First-principles data

## Ca2RuGaN (space group P4/mmm)
HSE results
theoretical VBM–CBM gap: 0.0 eV

## Sr2Ge (space group Fm-3m), uniaxial [111] strain of -1%
GLLB-SC results
theoretical VBM–CBM gap: 1.1 eV

## Sc3AlSi2 (space group Immm)
HSE results
lowest optical phonon frequency at Γ (imaginary shown as negative): 157.3 1/cm

## Cu2CdPbS2Te2 (space group Fmm2), under an applied pressure of 2 GPa
r²SCAN results
lowest optical phonon frequency at Γ (imaginary shown as negative): 44.39 1/cm

## CaAu5 (space group F-43m)
HSE results
formation enthalpy: -0.4 eV per atom

## CaMgPH (space group P4/nmm)
GGA-PBEsol results
mean atomic volume: 17 Å³ per atom

## ThOsH6 (space group R-3m), (10-10)-plane biaxial strain: +3%, cell clamped out of plane
GGA-PBEsol results
lowest optical phonon frequency at Γ (imaginary shown as negative): 50.90 1/cm
orientationally averaged electronic relative permittivity εr,∞: 9.455
zero-frequency electronic refractive index (directional average): 3.075

## RbNaZn2Sb2 (space group P-3m1)
GGA-PBEsol results
C13: 10.65 GPa
C33: 22.31 GPa
C44: 13.24 GPa
ν (Hill average): 0.211
longitudinal sound speed in the polycrystalline material: 3.388 km s⁻¹
shear sound speed (polycrystalline): 2.051 km s⁻¹

## Zn3S2Te (space group I-4m2), under biaxial strain of +2.4% in the (001) plane
Stillinger-Weber (force field) results
E_strain: 10.56 meV per atom
direction-averaged in-plane stress σip (positive for tension): 2.989 GPa

## TaPd5 (space group Cmmm), (010)-plane biaxial strain: +2.4%, cell clamped out of plane
MACE-MPA-0 (machine-learned potential) results
remark: without LO-TO splitting
top zone-centre optical mode: 181 1/cm

## Ru7Al (space group Fm-3m)
r2SCAN+rVV10 results
mean density of states in a window of roughly ±0.2 eV centred on EF: 1.111 states/eV per atom

## Cu3TaS3Se (space group R3m)
PBEsol+SOC results
theoretical direct gap Eg,dir: 2.191 eV